- Y$_3$RuO$_7$ (yttrium ruthenium oxide) in C222$_1$, (011) face: DFT-r2SCAN surface energy per unit area 1.05 J m-2
- Pd$_5$AlSb (palladium aluminum antimonide) in P4/mmm, (001) face: DFT-r2SCAN surface energy per unit area 1.35 J m-2
- Sn6SiO8 in F-43m, (111) surface: DFT-r2SCAN surface energy per unit area 0.49 J m-2
- Cu3Au-type HfRh$_3$, (100) face: DFT-r2SCAN surface energy per unit area 2.56 J m-2
- La$_6$IrO$_{12}$ (lanthanum iridium oxide) in R$\bar{3}$, (21$\bar{3}$1) face: DFT-r2SCAN surface energy per unit area 0.79 J m-2
- Sc$_2$MoO$_6$ (scandium molybdenum oxide) in P321, (11$\bar{2}$1) face: DFT-r2SCAN surface energy per unit area 0.95 J m-2
- Rb$_2$S$_3$ (rubidium sulfide) in Cmc2$_1$, (112) face: r2SCAN+rVV10 surface energy per unit area 0.32 J m-2
- Mn-Ir compound MnIr$_2$ in Cm, (11$\bar{2}$) face: r2SCAN+rVV10 surface energy per unit area 2.87 J m-2
- MnCoAl2 in P4/mmm, (001) surface: DFT-r2SCAN surface energy per unit area 1.87 J m-2
- HoY$_7$O$_{12}$ (holmium yttrium oxide) in I2$_1$2$_1$2$_1$, (011) face: DFT-r2SCAN surface energy per unit area 1.36 J m-2
- Ta-W compound Ta$_8$W in I4/mmm, (100) face: r2SCAN+rVV10 surface energy per unit area 3.00 J m-2
- La3Cu2In3 in C2/m, (001) surface: DFT-r2SCAN surface energy per unit area 0.89 J m-2
- ordered CuIn$_{0.5}$Al$_{0.5}$O$_2$ in P$\bar{3}$m1, (11$\bar{2}$0) face: DFT-r2SCAN surface energy per unit area 0.78 J m-2
- CsAs$_2$Te$_4$ in P1, (010) face: r2SCAN+rVV10 surface energy per unit area 0.18 J m-2
- Sc-Cu compound Sc$_3$Cu in Pnma, (012) face: DFT-r2SCAN surface energy per unit area 1.60 J m-2
- Sc-Co-Ga compound Sc$_3$CoGa$_5$ in Amm2, (011) face: DFT-r2SCAN surface energy per unit area 1.43 J m-2
- La-Mg-Bi compound LaMg$_2$Bi$_2$ in P$\bar{3}$m1, (10$\bar{1}$2) face: DFT-r2SCAN surface energy per unit area 0.43 J m-2
- YZr in Pbcm, (100) surface: DFT-PBEsol surface energy per unit area 0.83 J m-2
- W$_5$N$_6$ (tungsten nitride) in P6$_3$/mcm, (11$\bar{2}$4) face: DFT-r2SCAN surface energy per unit area 2.78 J m-2
- NiAs-type ScTe, (20$\bar{2}$1) face: DFT-r2SCAN surface energy per unit area 0.74 J m-2
- ordered Mg$_{0.5}$Cd$_{0.5}$Se in P$\bar{4}$m2, (113) face: r2SCAN+rVV10 surface energy per unit area 0.68 J m-2
- ordered AlSb$_{0.75}$As$_{0.25}$ in P$\bar{4}$3m, (310) face: r2SCAN+rVV10 surface energy per unit area 0.91 J m-2
- La$_2$H$_3$O in Pn$\bar{3}$m, (221) face: r2SCAN+rVV10 surface energy per unit area 0.84 J m-2
- Lu-Al compound Lu$_3$Al in P6$_3$/mmc, (11$\bar{2}$2) face: DFT-r2SCAN surface energy per unit area 1.34 J m-2
- Nb-Ir compound Nb$_5$Ir in Cmmm, (131) face: DFT-r2SCAN surface energy per unit area 2.49 J m-2
- Nb5Si4 in P41212, (210) surface: DFT-r2SCAN surface energy per unit area 1.99 J m-2
- Y$_3$HgS (yttrium mercury sulfide) in Pnma, (101) face: DFT-r2SCAN surface energy per unit area 1.07 J m-2
- SrPtSi (strontium platinum silicide) in P2$_1$3, (412) face: DFT-r2SCAN surface energy per unit area 1.21 J m-2
- Ti-Ni-Ga compound TiNi$_6$Ga in P4/mmm, (112) face, no spin: DFT-PBEsol surface energy per unit area 2.34 J m-2
- Fe$_5$B$_2$ (iron boride) in C2/c, (11$\bar{1}$) face: r2SCAN+rVV10 surface energy per unit area 2.86 J m-2
- Zn3In2Se6 in R3, (10-10) surface: DFT-r2SCAN surface energy per unit area 0.46 J m-2
- Ho-Cd-Pb compound HoCd$_3$Pb in Cmmm, (131) face: DFT-r2SCAN surface energy per unit area 0.74 J m-2